CO₂* → CO* + O* on Mo(110) precovered with 10.7 O/nm², slab area 1.12 × 10⁻¹⁴ cm² per cell
functional: rev-vdW-DF2
remark: this method missed its lab check on clean surfaces' barriers; the layer has a lower arrangement that the search missed
activation barrier from the adsorbed reactant: 0.16 eV
reverse activation barrier from the separately adsorbed products: 2.02 eV
energy of the transition state less that on the clean surface, both relative to the gas: 1.08 eV

the reaction Ru(chd)(CO)* → Ru(chd)* + CO* on Ru(10-11), chd: 1,3-cyclohexadiene
functional: r2SCAN+rVV10//rev-vdW-DF2
remark: the same calculation in rev-vdW-DF2 missed its lab check; the barrier may be far too high, as the path may not begin at the reactant's lowest pose
activation barrier from the adsorbed reactant: 0.99 eV